[TASK] N_O near the a-HfO2/a-InGa3Zn2O8 interface, 1.5 Å deep in the a-InGa3Zn2O8 layer measured from interface 1, bonded to 2 Ga and 1 Hf (remark: one site in one model; a metastable level in HSE06; the glass itself may hold the carrier; includes a wider rearrangement of the stack; not converged with the cell's size; its depth differs with its charge; the same calculation in HSE06 missed its lab check): (+4/+1) charge transition level above the a-InGa3Zn2O8 VBM = 1.76 eV
[HSE06 on r²SCAN+rVV10 geometries] layered hexagonal AlN alloyed with Sr and Zr (8.33% and 8.33% of the cation sublattice, respectively), flat layers imposed, relaxed lattice parameters and positions (zero stress), one Al40Sr4Zr4N48 SQS, no configurational averaging (remark: this method missed its lab check): computed energy gap (counting any defect levels) = 2.99 eV
[r²SCAN + T-matrix and Boltzmann transport] zinc monoxide, Cr_Zn center, q = +2, S = 2/2, without phonon–carrier scattering, n_def = 1×10²⁰ cm⁻³ (remark: this method missed its lab check on dopants that give free carriers; the defect's scattering is probably a little low; leaves out scattering by the defect's spin or reorientation): average inverse relaxation time for phonon-defect scattering at 1.5 THz (force-constant change ΔK only) = 1.3 ns⁻¹, average inverse relaxation time for phonon-defect scattering at 2 THz (force-constant change ΔK only) = 4.5 ns⁻¹, average inverse relaxation time for phonon-defect scattering at 3 THz (force-constant change ΔK only) = 47 ns⁻¹, average inverse relaxation time for phonon-defect scattering at 4 THz (force-constant change ΔK only) = 55 ns⁻¹
[PBEsol on HSE06 geometries] corundum (aluminum(III) oxide), Nb_Al center, charge 0, spin 1, about C3 symmetry, nucleus: Al with 6 O at 1.84 to 2.01 Å, 2.78 Å from the atom with the most spin (remark: the isotropic part lacks core polarization): isotropic ²⁷Al HFCC = -1.29 MHz, ²⁷Al anisotropic hyperfine constant b (A∥ = a + 2b) = 0.55 MHz